First-principles data

Compound & Space group & Theory & Result \\
\hline
triclinic Eu1 F8 O2 V2 & P1̄, #2 & r²SCAN+rVV10 & mean Bader atomic volume of europium 15.7 Å3; mean Bader atomic volume of vanadium 6.7 Å3; mean Bader atomic volume of oxygen 15.6 Å3; mean Bader atomic volume of fluorine 13.0 Å3 \\
monoclinic As4 La5 Se1 & C2/m, #12 & r²SCAN+rVV10 & mean Bader atomic volume of lanthanum 23.1 Å3; mean Bader atomic volume of arsenic 35.5 Å3; mean Bader atomic volume of selenium 34.2 Å3 \\
tetragonal In6 Pd4 Y1 & I4̄2m, #121 & DFT (r2SCAN) & mean Bader atomic volume of yttrium 18.0 Å3; mean Bader atomic volume of palladium 21.4 Å3; mean Bader atomic volume of indium 22.8 Å3 \\
monoclinic Ca1 Cu4 Ga2 Y2 & C2/m, #12 & DFT (r2SCAN) & mean Bader atomic volume of calcium 14.8 Å3; mean Bader atomic volume of yttrium 17.2 Å3; mean Bader atomic volume of copper 19.3 Å3; mean Bader atomic volume of gallium 22.6 Å3 \\
cubic In3 Sn1 & Fm3̄m, #225 & DFT (r2SCAN) & mean Bader atomic volume of indium 26.1 Å3; mean Bader atomic volume of tin 29.4 Å3 \\
tetragonal Co2 Y1 Zn4 & I4/mmm, #139 & DFT (r2SCAN) & mean Bader atomic volume of yttrium 14.6 Å3; mean Bader atomic volume of cobalt 14.0 Å3; mean Bader atomic volume of zinc 15.0 Å3 \\
rhombohedral Bi2 Cd1 O6 Zr1 & R3, #146 & DFT (r2SCAN) & mean Bader atomic volume of bismuth 19.2 Å3; mean Bader atomic volume of cadmium 14.9 Å3; mean Bader atomic volume of zirconium 10.6 Å3; mean Bader atomic volume of oxygen 14.1 Å3 \\
orthorhombic Ge3 Li2 Pr2 & Cmcm, #63 & DFT (r2SCAN) & mean Bader atomic volume of lithium 3.5 Å3; mean Bader atomic volume of praseodymium 22.8 Å3; mean Bader atomic volume of germanium 31.4 Å3 \\
tetragonal Br5 Fr4 K1 & I4/m, #87 & r²SCAN+rVV10 & mean Bader atomic volume of francium 45.7 Å3; mean Bader atomic volume of potassium 24.3 Å3; mean Bader atomic volume of bromine 48.7 Å3 \\
hexagonal F1 P3 Sr5 & P6₃/mcm, #193 & r²SCAN+rVV10 & mean Bader atomic volume of strontium 19.4 Å3; mean Bader atomic volume of phosphorus 38.2 Å3; mean Bader atomic volume of fluorine 15.8 Å3 \\
SrNi2V2O8 & I41cd & r²SCAN+U & mean Bader atomic volume of strontium 17.0 Å3; mean Bader atomic volume of nickel 8.5 Å3; mean Bader atomic volume of vanadium 7.4 Å3; mean Bader atomic volume of oxygen 13.2 Å3 \\
tetragonal Cu1 Hf4 Ir1 & P4/mmm, #123 & DFT (r2SCAN) & mean Bader atomic volume of hafnium 17.1 Å3; mean Bader atomic volume of iridium 23.6 Å3; mean Bader atomic volume of copper 19.0 Å3 \\